crystal, symmetry, system, functional, out-of-plane strain ε_⊥ for the (0001) orientation [%]
Sr2TeI2, #164, +1% biaxial strain in the (0001) plane, HSE06+D3, -0.935
In2GaAsSb2, P3m1, -0.75% biaxial strain in the (0001) plane, r2SCAN, 0.406
Ga3AlPAs3, #156, -1% biaxial strain in the (0001) plane, HSE06, 0.393
Sr2Au3Ge, #166, +1.5% biaxial strain in the (0001) plane, r2SCAN, -1.311